At the PET-MAD-S 1.6 (machine-learned potential) level, IrZrAs in P-6m2, No. 187 shows an enthalpy of formation of -0.9 eV per atom.
According to r2SCAN, BeCuGaSe3 in Cm has an enthalpy of formation of -0.7 eV per atom.
According to MS-PBEl, silicon monotelluride (SiTe) in P-3m1, No. 164 (remark: doubtful: it includes the strain energy of another functional's geometry) has an enthalpy of formation of 0.1 eV per atom.
At the PET-OMAD-S (machine-learned potential) level, Rb2Si2Se5 in C2/c shows an enthalpy of formation of -0.8 eV per atom.
According to HSE06, Pd3Co4 in P3m1, No. 156 (remark: doubtful: it includes the strain energy of another functional's geometry) has an enthalpy of formation of -0.1 eV per atom.
At the PET-MAD-S 1.6 (machine-learned potential) level, InNb4Te4Se4 in F-43m, No. 216 shows an enthalpy of formation of -0.8 eV per atom.
According to r2SCAN+D3(BJ), a two-dimensional (2D) nanosheet of Ta2BSe2 in R-3m, No. 166 (1 layer) has an enthalpy of formation of -0.8 eV per atom.
At the optPBE-vdW level, VTaNa2Se4 in P-6m2, No. 187 (remark: doubtful: it includes the strain energy of another functional's geometry) shows an enthalpy of formation of -0.9 eV per atom.